Relaxed structures from a DFT study of As on Si's site at the 90° Shockley partial in Si (Fd-3m)

They can include metastable forms and reference structures, such as a clean host or a free molecule. Learned potentials proposed many of the starting structures, and made any amorphous part.

The defect in the dipole's cell (AsSi575, net moment 1 μB), relaxed in r2SCAN:
576
Lattice="18.8433 -18.9121 -0.0004 21.0148 18.9121 -0.0003 0 0 15.3992" pbc="T T T"
Si 23.084 -12.989 0.045
Si 18.674 -12.198 0.042
Si 25.257 -12.155 0.036
Si 11.931 -9.849 0.035
Si 18.64 -9.838 -0.002
Si 14.17 -9.046 0.001
Si 9.705 -5.788 0.05
Si 30.724 5.791 0.044
Si 26.256 9.055 0.006
Si 21.785 9.852 0.001
Si 28.495 9.855 0.037
Si 15.169 12.17 0.033
Si 21.753 12.212 0.043
Si 17.343 13.003 0.042
Si 21.007 -16.149 0.105
Si 16.559 -15.345 0.092
Si 16.46 -12.985 0.05
Si 7.475 -6.657 0.056
Si 9.695 -3.371 0.07
Si 31.801 -2.883 0.098
Si 5.066 -2.748 0.112
Si 35.363 2.762 0.102
Si 8.646 2.898 0.128
Si 30.741 3.372 0.058
Si 4.34 3.57 0.104
Si 32.954 6.664 0.051
Si 23.969 12.998 0.053
Si 17.246 15.355 0.095
Si 23.87 15.358 0.096
Si 19.422 16.164 0.101
Si 37.959 -0.389 0.185
Si 2.483 0.405 0.195
Si 35.707 0.407 0.234
Si 4.739 -0.392 0.263
Si 31.462 -0.586 0.365
Si 9.089 0.62 0.533
Si 11.36 0.629 1.421
As 29.072 -0.57 1.598
Si 15.742 -0.395 1.686
Si 24.652 0.407 1.712
Si 26.369 -5.923 1.849
Si 26.412 -3.583 1.817
Si 13.148 -3.473 1.822
Si 19.897 -3.541 1.825
Si 28.626 -2.908 1.805
Si 15.448 -2.74 1.816
Si 22.132 -2.735 1.818
Si 22.396 -0.384 1.76
Si 18.004 0.396 1.75
Si 18.284 2.745 1.811
Si 24.966 2.751 1.827
Si 11.776 2.911 1.78
Si 27.267 3.481 1.834
Si 13.99 3.597 1.797
Si 20.52 3.551 1.827
Si 14.053 5.936 1.838
Si 15.295 -9.837 1.931
Si 21.947 -9.842 1.917
Si 28.52 -9.797 1.863
Si 17.526 -9.053 1.918
Si 24.143 -9.036 1.906
Si 30.738 -6.785 1.862
Si 17.558 -6.69 1.874
Si 24.162 -6.692 1.866
Si 13.084 -5.854 1.879
Si 19.791 -5.9 1.865
Si 20.63 5.91 1.866
Si 27.338 5.862 1.887
Si 16.259 6.704 1.862
Si 22.863 6.701 1.879
Si 9.686 6.799 1.857
Si 16.281 9.048 1.904
Si 22.897 9.064 1.921
Si 11.903 9.81 1.863
Si 25.13 9.846 1.935
Si 18.477 9.855 1.917
Si 17.696 -16.14 2.026
Si 19.892 -15.347 2.022
Si 13.093 -13.017 1.982
Si 19.787 -12.991 1.973
Si 15.319 -12.207 1.969
Si 21.985 -12.196 1.964
Si 10.814 -9.027 1.961
Si 10.827 -6.621 1.962
Si 32.915 -5.976 1.961
Si 6.318 -5.887 1.986
Si 32.858 -3.643 2.027
Si 6.244 -3.515 2.024
Si 34.988 -2.755 2.025
Si 8.465 -2.649 2.031
Si 31.961 2.656 2.017
Si 5.438 2.769 2.039
Si 34.181 3.523 2.015
Si 7.566 3.661 2.041
Si 7.507 5.993 1.966
Si 29.599 6.622 1.959
Si 29.611 9.03 1.961
Si 18.441 12.209 1.961
Si 25.106 12.218 1.972
Si 20.638 13.004 1.973
Si 20.534 15.36 2.019
Si 22.732 16.152 2.029
Si 1.413 -0.399 2.114
Si 39.021 0.412 2.107
Si 34.615 -0.407 2.167
Si 5.805 0.422 2.212
Si 32.326 0.313 2.318
Si 8.085 -0.311 2.392
Si 12.374 -0.304 3.416
Si 27.886 0.323 3.551
Si 14.668 0.406 3.587
Si 16.55 -3.538 3.747
Si 18.811 -2.75 3.746
Si 25.401 -2.749 3.741
Si 12.024 -2.646 3.739
Si 19.075 -0.399 3.684
Si 25.645 -0.401 3.651
Si 21.327 0.411 3.693
Si 14.997 2.75 3.714
Si 21.604 2.761 3.75
Si 17.22 3.54 3.74
Si 10.773 3.758 3.731
Si 18.637 -9.841 3.848
Si 25.225 -9.824 3.835
Si 27.422 -9.05 3.79
Si 20.852 -9.049 3.837
Si 14.196 -6.668 3.809
Si 20.879 -6.692 3.795
Si 27.423 -6.73 3.776
Si 29.64 -6.05 3.773
Si 16.451 -5.901 3.794
Si 23.092 -5.891 3.787
Si 29.649 -3.743 3.75
Si 23.184 -3.536 3.751
Si 28.374 2.654 3.757
Si 23.865 3.55 3.757
Si 17.324 5.897 3.782
Si 23.969 5.912 3.8
Si 10.78 6.063 3.769
Si 12.998 6.741 3.768
Si 19.538 6.7 3.796
Si 26.224 6.676 3.816
Si 13.002 9.061 3.789
Si 19.57 9.059 3.837
Si 15.198 9.838 3.832
Si 16.554 -15.348 3.942
Si 16.456 -12.988 3.9
Si 23.083 -12.991 3.895
Si 18.671 -12.201 3.892
Si 25.255 -12.158 3.885
Si 11.928 -9.852 3.885
Si 14.167 -9.049 3.851
Si 7.475 -6.657 3.905
Si 9.705 -5.788 3.899
Si 9.695 -3.371 3.919
Si 30.722 3.364 3.911
Si 30.714 5.785 3.896
Si 32.946 6.659 3.902
Si 26.255 9.057 3.856
Si 21.785 9.851 3.85
Si 28.495 9.855 3.886
Si 15.168 12.172 3.88
Si 21.753 12.211 3.892
Si 17.341 13.004 3.891
Si 23.969 12.998 3.903
Si 17.241 15.357 3.943
Si 23.87 15.358 3.946
Si 21.007 -16.151 3.955
Si 31.775 -2.877 3.962
Si 5.067 -2.749 3.962
Si 37.94 -0.392 4.032
Si 2.482 0.404 4.045
Si 35.357 2.758 3.952
Si 8.647 2.898 3.978
Si 4.339 3.569 3.954
Si 19.418 16.163 3.95
Si 4.739 -0.392 4.113
Si 35.677 0.4 4.082
Si 31.309 -0.596 4.319
Si 9.091 0.62 4.382
Si 29.05 -0.618 5.302
Si 11.361 0.629 5.27
Si 15.742 -0.394 5.538
Si 28.641 -2.901 5.65
Si 22.375 -0.385 5.628
Si 18.003 0.396 5.604
Si 24.619 0.415 5.595
Si 11.776 2.911 5.63
Si 13.991 3.597 5.647
Si 28.521 -9.797 5.713
Si 30.737 -6.784 5.709
Si 17.557 -6.691 5.725
Si 24.162 -6.694 5.716
Si 13.084 -5.853 5.729
Si 19.789 -5.901 5.716
Si 26.367 -5.926 5.697
Si 26.427 -3.589 5.665
Si 13.148 -3.473 5.672
Si 19.893 -3.542 5.678
Si 15.448 -2.74 5.667
Si 22.125 -2.736 5.674
Si 18.284 2.745 5.662
Si 24.959 2.756 5.682
Si 27.262 3.486 5.691
Si 20.519 3.552 5.679
Si 14.053 5.936 5.688
Si 20.63 5.911 5.717
Si 27.335 5.866 5.739
Si 16.259 6.704 5.711
Si 22.863 6.701 5.73
Si 9.686 6.799 5.707
Si 11.903 9.812 5.711
Si 13.091 -13.017 5.832
Si 19.786 -12.992 5.822
Si 15.318 -12.208 5.819
Si 21.984 -12.197 5.813
Si 15.294 -9.838 5.781
Si 21.947 -9.843 5.767
Si 17.525 -9.054 5.768
Si 10.814 -9.026 5.811
Si 24.142 -9.038 5.756
Si 10.827 -6.621 5.812
Si 32.915 -5.977 5.809
Si 6.319 -5.888 5.835
Si 7.508 5.993 5.816
Si 29.596 6.625 5.811
Si 16.28 9.049 5.752
Si 29.61 9.031 5.812
Si 22.898 9.064 5.771
Si 25.13 9.847 5.785
Si 18.477 9.855 5.766
Si 18.44 12.209 5.81
Si 25.107 12.218 5.822
Si 20.638 13.003 5.822
Si 17.694 -16.141 5.874
Si 19.891 -15.348 5.871
Si 32.855 -3.645 5.876
Si 6.245 -3.515 5.873
Si 34.987 -2.757 5.878
Si 8.466 -2.649 5.88
Si 31.956 2.655 5.871
Si 5.439 2.77 5.888
Si 34.178 3.523 5.865
Si 7.567 3.662 5.89
Si 20.534 15.359 5.868
Si 22.731 16.152 5.877
Si 1.409 -0.4 5.96
Si 34.613 -0.411 6.033
Si 39.014 0.41 5.951
Si 5.809 0.423 6.059
Si 8.087 -0.311 6.241
Si 32.324 0.312 6.195
Si 12.374 -0.303 7.266
Si 28.041 0.315 7.298
Si 14.667 0.407 7.439
Si 19.069 -0.398 7.542
Si 25.745 -0.394 7.463
Si 27.423 -9.049 7.64
Si 20.884 -6.689 7.645
Si 27.426 -6.73 7.624
Si 29.644 -6.053 7.625
Si 16.451 -5.901 7.645
Si 23.098 -5.886 7.637
Si 29.652 -3.749 7.594
Si 16.549 -3.538 7.599
Si 23.2 -3.53 7.599
Si 18.809 -2.75 7.599
Si 25.421 -2.738 7.58
Si 12.024 -2.645 7.589
Si 21.318 0.413 7.557
Si 28.398 2.657 7.601
Si 14.997 2.751 7.565
Si 21.603 2.763 7.603
Si 17.219 3.54 7.59
Si 23.865 3.553 7.613
Si 10.773 3.758 7.581
Si 17.324 5.896 7.631
Si 10.779 6.063 7.62
Si 12.998 6.742 7.617
Si 19.538 6.7 7.646
Si 13.001 9.063 7.639
Si 16.457 -12.986 7.749
Si 23.084 -12.99 7.744
Si 18.672 -12.199 7.741
Si 25.256 -12.157 7.735
Si 11.93 -9.848 7.735
Si 18.639 -9.84 7.698
Si 25.226 -9.824 7.685
Si 14.169 -9.047 7.701
Si 20.854 -9.047 7.687
Si 14.197 -6.666 7.659
Si 9.705 -5.787 7.749
Si 30.719 5.796 7.747
Si 23.968 5.915 7.653
Si 26.224 6.678 7.668
Si 19.571 9.058 7.686
Si 26.255 9.058 7.707
Si 15.198 9.836 7.681
Si 21.786 9.851 7.7
Si 28.495 9.857 7.736
Si 15.169 12.17 7.728
Si 21.754 12.211 7.741
Si 17.342 13.003 7.741
Si 21.008 -16.15 7.803
Si 16.556 -15.346 7.791
Si 7.475 -6.656 7.755
Si 9.695 -3.371 7.769
Si 31.779 -2.886 7.817
Si 5.068 -2.749 7.81
Si 35.359 2.759 7.801
Si 8.646 2.898 7.827
Si 30.73 3.38 7.763
Si 4.341 3.57 7.802
Si 32.95 6.665 7.752
Si 23.97 12.997 7.752
Si 17.243 15.355 7.794
Si 23.872 15.357 7.794
Si 19.42 16.162 7.8
Si 37.947 -0.392 7.881
Si 2.488 0.405 7.887
Si 35.687 0.402 7.934
Si 4.742 -0.392 7.958
Si 31.334 -0.606 8.205
Si 9.089 0.62 8.232
Si 11.359 0.63 9.121
Si 29.075 -0.611 9.153
Si 15.74 -0.394 9.391
Si 24.684 0.406 9.418
Si 26.372 -5.921 9.544
Si 26.436 -3.582 9.509
Si 13.147 -3.472 9.523
Si 19.901 -3.539 9.526
Si 28.652 -2.894 9.493
Si 15.447 -2.74 9.517
Si 22.137 -2.733 9.52
Si 22.418 -0.384 9.464
Si 18 0.398 9.459
Si 18.283 2.746 9.514
Si 24.975 2.752 9.527
Si 11.775 2.911 9.48
Si 27.277 3.481 9.536
Si 13.989 3.599 9.498
Si 20.519 3.553 9.531
Si 14.052 5.938 9.539
Si 15.296 -9.835 9.63
Si 21.949 -9.841 9.616
Si 28.521 -9.797 9.563
Si 17.528 -9.051 9.618
Si 24.145 -9.035 9.605
Si 30.739 -6.785 9.562
Si 17.56 -6.689 9.574
Si 24.167 -6.691 9.565
Si 13.084 -5.853 9.579
Si 19.793 -5.898 9.566
Si 20.63 5.912 9.568
Si 27.341 5.862 9.587
Si 16.258 6.704 9.56
Si 22.863 6.702 9.582
Si 9.686 6.799 9.557
Si 16.281 9.047 9.601
Si 22.898 9.065 9.622
Si 11.904 9.811 9.564
Si 25.13 9.846 9.637
Si 18.477 9.854 9.615
Si 17.699 -16.138 9.722
Si 19.895 -15.345 9.719
Si 13.095 -13.013 9.681
Si 19.789 -12.99 9.672
Si 15.322 -12.205 9.669
Si 21.986 -12.195 9.663
Si 10.815 -9.024 9.661
Si 10.827 -6.619 9.662
Si 32.919 -5.982 9.659
Si 6.318 -5.887 9.686
Si 32.864 -3.651 9.727
Si 6.245 -3.514 9.723
Si 34.993 -2.758 9.729
Si 8.465 -2.648 9.73
Si 31.965 2.66 9.72
Si 5.438 2.769 9.738
Si 34.185 3.527 9.714
Si 7.566 3.662 9.74
Si 7.508 5.993 9.666
Si 29.599 6.63 9.661
Si 29.611 9.035 9.662
Si 18.442 12.207 9.659
Si 25.106 12.217 9.673
Si 20.64 13.002 9.671
Si 20.538 15.357 9.715
Si 22.734 16.152 9.725
Si 1.423 -0.399 9.803
Si 39.037 0.415 9.789
Si 34.635 -0.409 9.887
Si 5.805 0.422 9.91
Si 8.085 -0.31 10.091
Si 32.353 0.321 10.059
Si 12.371 -0.304 11.116
Si 28.074 0.309 11.176
Si 25.771 -0.394 11.318
Si 14.663 0.408 11.288
Si 29.657 -3.739 11.442
Si 16.552 -3.537 11.447
Si 23.207 -3.526 11.447
Si 18.813 -2.748 11.446
Si 25.43 -2.736 11.427
Si 12.023 -2.646 11.439
Si 19.087 -0.398 11.386
Si 21.346 0.409 11.395
Si 14.996 2.751 11.414
Si 21.611 2.761 11.45
Si 17.218 3.542 11.44
Si 10.772 3.759 11.431
Si 18.642 -9.837 11.547
Si 25.228 -9.822 11.535
Si 20.857 -9.044 11.536
Si 27.424 -9.046 11.49
Si 14.199 -6.665 11.509
Si 20.887 -6.686 11.495
Si 27.428 -6.726 11.473
Si 29.646 -6.045 11.475
Si 16.453 -5.899 11.494
Si 23.102 -5.883 11.485
Si 28.408 2.656 11.452
Si 23.873 3.547 11.458
Si 17.323 5.898 11.482
Si 23.972 5.91 11.501
Si 10.779 6.064 11.47
Si 12.997 6.744 11.47
Si 19.537 6.702 11.496
Si 26.229 6.671 11.519
Si 13 9.066 11.492
Si 19.57 9.06 11.537
Si 15.2 9.833 11.531
Si 16.564 -15.341 11.64
Si 16.462 -12.982 11.599
Si 23.084 -12.989 11.594
Si 18.676 -12.196 11.591
Si 25.256 -12.156 11.585
Si 11.932 -9.846 11.584
Si 14.171 -9.045 11.551
Si 7.475 -6.656 11.606
Si 9.705 -5.787 11.599
Si 9.694 -3.371 11.619
Si 35.37 2.765 11.648
Si 30.739 3.385 11.611
Si 30.724 5.799 11.596
Si 32.954 6.668 11.601
Si 26.257 9.054 11.557
Si 21.785 9.852 11.551
Si 28.495 9.857 11.587
Si 15.173 12.165 11.577
Si 21.754 12.212 11.592
Si 17.346 12.999 11.59
Si 23.969 12.998 11.603
Si 17.251 15.35 11.641
Si 23.871 15.358 11.645
Si 19.427 16.161 11.647
Si 21.007 -16.15 11.654
Si 31.79 -2.886 11.664
Si 5.067 -2.748 11.661
Si 37.982 -0.39 11.717
Si 2.483 0.405 11.741
Si 8.646 2.898 11.677
Si 4.34 3.57 11.653
Si 4.739 -0.392 11.811
Si 35.743 0.414 11.76
Si 31.366 -0.605 12.053
Si 9.088 0.62 12.083
Si 29.114 -0.608 13.047
Si 11.357 0.629 12.971
Si 15.742 -0.394 13.235
Si 28.656 -2.888 13.344
Si 22.426 -0.385 13.316
Si 18.004 0.397 13.3
Si 24.697 0.402 13.27
Si 11.775 2.911 13.33
Si 13.989 3.598 13.347
Si 28.521 -9.794 13.413
Si 30.736 -6.774 13.416
Si 17.561 -6.687 13.424
Si 24.168 -6.689 13.415
Si 13.084 -5.853 13.429
Si 19.794 -5.897 13.414
Si 26.374 -5.919 13.394
Si 26.441 -3.58 13.359
Si 13.148 -3.472 13.372
Si 19.901 -3.538 13.374
Si 15.448 -2.74 13.365
Si 22.138 -2.733 13.367
Si 18.285 2.746 13.361
Si 24.978 2.749 13.378
Si 27.281 3.471 13.387
Si 20.521 3.552 13.376
Si 14.052 5.936 13.388
Si 20.63 5.911 13.416
Si 27.344 5.856 13.44
Si 16.258 6.705 13.412
Si 22.864 6.701 13.429
Si 9.686 6.801 13.407
Si 11.902 9.819 13.416
Si 13.102 -13.008 13.53
Si 19.789 -12.989 13.522
Si 15.326 -12.201 13.518
Si 21.986 -12.195 13.513
Si 15.299 -9.832 13.48
Si 21.95 -9.84 13.466
Si 10.815 -9.025 13.511
Si 17.53 -9.049 13.467
Si 24.146 -9.034 13.455
Si 10.827 -6.62 13.512
Si 32.922 -5.987 13.507
Si 6.318 -5.887 13.536
Si 7.508 5.994 13.516
Si 29.601 6.627 13.511
Si 16.281 9.049 13.453
Si 29.611 9.033 13.512
Si 22.898 9.064 13.471
Si 25.13 9.846 13.485
Si 18.477 9.855 13.467
Si 18.442 12.208 13.511
Si 25.106 12.218 13.522
Si 20.639 13.004 13.522
Si 17.698 -16.139 13.574
Si 19.894 -15.346 13.571
Si 32.872 -3.66 13.569
Si 6.244 -3.514 13.574
Si 35.001 -2.76 13.572
Si 8.464 -2.649 13.581
Si 31.981 2.667 13.561
Si 5.438 2.77 13.589
Si 34.195 3.535 13.562
Si 7.566 3.662 13.59
Si 20.536 15.36 13.568
Si 22.733 16.153 13.577
Si 1.416 -0.398 13.661
Si 34.704 -0.404 13.698
Si 39.026 0.413 13.652
Si 32.461 0.344 13.841
Si 5.804 0.422 13.761
Si 8.084 -0.311 13.942
Si 12.373 -0.304 14.965
Si 28.061 0.309 15.035
Si 14.667 0.407 15.136
Si 19.078 -0.398 15.231
Si 25.763 -0.402 15.185
Si 21.332 0.41 15.236
Si 27.424 -9.043 15.341
Si 20.885 -6.688 15.344
Si 27.427 -6.721 15.325
Si 29.643 -6.032 15.335
Si 16.452 -5.9 15.343
Si 23.1 -5.885 15.335
Si 29.658 -3.718 15.296
Si 16.55 -3.537 15.296
Si 23.199 -3.529 15.296
Si 18.812 -2.749 15.294
Si 25.422 -2.742 15.275
Si 12.024 -2.646 15.289
Si 28.409 2.654 15.314
Si 14.997 2.75 15.263
Si 21.607 2.761 15.297
Si 17.219 3.54 15.289
Si 23.869 3.548 15.304
Si 10.772 3.758 15.281
Si 17.324 5.897 15.331
Si 23.97 5.911 15.349
Si 10.779 6.064 15.319
Si 12.998 6.742 15.318
Si 19.538 6.7 15.345
Si 13.001 9.063 15.339
Si 25.228 -9.82 15.385
Si 20.855 -9.046 15.386
Si 14.198 -6.666 15.358
Si 26.226 6.674 15.365
Si 19.57 9.059 15.387
Si 15.199 9.836 15.383
